Computed values

the gas-phase dissociative ionization e⁻ + SiF2(NH2)2 → SiF2(NH2) + NH2⁺ + 2 e⁻
functional: r²SCAN-D4//ωB97X-D3(BJ)
remark: not checked against measurements
thermochemical threshold at 0 K: 15.80 eV

gas-phase dissociative ionization e⁻ + HfF(NMe2)3 → Hf(NMe2)3 + F⁺ + 2 e⁻
functional: B2GP-PLYP-D3(BJ)//ωB97X-D3(BJ)
remark: not checked against measurements
thermochemical threshold at 0 K: 24.47 eV

gas-phase dissociative ionization e⁻ + Rh(iPr-amd)(CO)2 → Rh(CO)2 + iPr-amd⁺ (rearranged) + 2 e⁻, iPr-amd: N,N'-diisopropylacetamidinato
functional: ωB97M-V//ωB97X-D3(BJ)
remark: not checked against measurements
thermochemical threshold at 0 K: 9.46 eV

dissociative electron ionisation of an isolated BH₂(CO) molecule into BH(CO)⁺, atomic hydrogen and 2 outgoing electrons
functional: B2GP-PLYP-D3(BJ)//ωB97X-D3(BJ)
remark: not checked against measurements
thermochemical threshold at 0 K: 12.94 eV

gas-phase dissociative ionization e⁻ + Me2C=CH2 → CH3CCH2 + CH3⁺ + 2 e⁻, parent molecule: isobutene
functional: PBE0-D3(BJ)//ωB97X-D3(BJ)
thermochemical threshold at 0 K: 14.09 eV

gas-phase dissociative electron attachment e⁻ + PCl2(OSiMe3) → PCl2⁻ + OSiMe3
functional: ωB97M-V//ωB97X-D3(BJ)
remark: not checked against measurements
thermochemical threshold at 0 K: 2.84 eV

gas-phase dissociative ionization e⁻ + MoOCl(OMe) → MoCl(OMe) + O⁺ + 2 e⁻
functional: PBE0-D3(BJ)//ωB97X-D3(BJ)
remark: not checked against measurements
thermochemical threshold at 0 K: 20.33 eV

gas-phase ion-pair formation e⁻ + GeCl(NMe2) → Ge(NMe2)⁺ + Cl⁻ + e⁻
functional: PBE0-D3(BJ)//ωB97X-D3(BJ)
remark: not checked against measurements
thermochemical threshold at 0 K: 7.17 eV

gas-phase ion-pair formation e⁻ + Se(OH)(OMe) → Se(OMe)⁺ + OH⁻ + e⁻
functional: r²SCAN-D4//ωB97X-D3(BJ)
remark: not checked against measurements
thermochemical threshold at 0 K: 9.82 eV

gas-phase dissociative ionization e⁻ + SeH(NHMe) → Se(NHMe)⁺ + H + 2 e⁻
functional: ωB97M-V//ωB97X-D3(BJ)
remark: not checked against measurements
thermochemical threshold at 0 K: 10.83 eV

the gas-phase dissociative electron attachment e⁻ + P(tBu)Cl2 → PCl2 + tBu⁻
functional: PBE0-D3(BJ)//ωB97X-D3(BJ)
remark: not checked against measurements
thermochemical threshold at 0 K: 2.82 eV

dissociative electron ionisation of an isolated IrOI molecule into IrI⁺, atomic oxygen and 2 outgoing electrons
functional: PBE0-D3(BJ)//ωB97X-D3(BJ)
remark: not checked against measurements; a ground state's spin is unsure
thermochemical threshold at 0 K: 13.28 eV